DFT results

[r²SCAN] ScSr2O3F(001) slab (P4/nmm), top layer F, then Sr: outer atoms move out from slab middle (F) = -0.07 Å
[r²SCAN] Ir4Ge3Si(100) slab (Pm), top layer Ge, then 2 Ir and Ge: work function = 4.9 eV